formula; symmetry; method; result
orthorhombic Mn6NiZnSn; Imm2; DFT (r2SCAN); volume 14.6 Å³ per atom
tetragonal Fe3In2F15; P4/mmm; r2SCAN+U; strain at the best match to Fe(001) that keeps its symmetry 1.6 %
hexagonal HfVOs2P2; P-62m; DFT (r2SCAN); formation energy -0.74 eV per atom
Mn4Ru2TlTe2; I4/mmm; DFT (r2SCAN); magnetic moment 0.00 μB per atom
tetragonal La2CuNiO5; P4/mmm; DFT (r2SCAN); calculated band gap 0.33 eV
tetragonal Ba8Sb4H2O; I4/mmm; r2SCAN+rVV10; volume 33.8 Å³ per atom
tetragonal BaCaSiO4; I-4; DFT (r2SCAN); "density 3.81 g/cm³; energy above competing phases 227 meV/atom; cohesive energy 5.95 eV/atom"
tetragonal SrSiO3 (strontium metasilicate); I-4; DFT (r2SCAN); magnetic moment 0.00 μB per atom